DFT results

When gaseous MoCl4(NCMe) (name: (acetonitrile)tetrachloromolybdenum) is calculated with ωB97X-D3(BJ), the highest Cl Hirshfeld spin population is 0.15 and the Hirshfeld spin population on the acetonitrile ligand is 0.05.
We ran ωB97X-D3(BJ) on gaseous YCl3(C2H4)⁻ (doublet, anion of: trichloro(ethylene)yttrium) and found that its highest Cl Hirshfeld spin population is 0.02 and its Hirshfeld spin population on the ethylene ligand is 0.72.